compound & case & theory & shortest Ru–Ru bond length [Å] & length of the longest ruthenium–ruthenium bond [Å] & substrate–adsorbate bond distance d(Ru–N) [Å] \\
\hline
bare Ru(0001) surface & surface Ru atom (bonded to 9 Ru, and to N of the adsorbate; 0.1 Å above the adsorbate-free surface's top heavy atom; one of 2 alike) beside intact adsorbed Zr(NMe2)4, coverage 0.99 per nm² & r2SCAN+rVV10 & 2.63 & 2.89 & 2.22 \\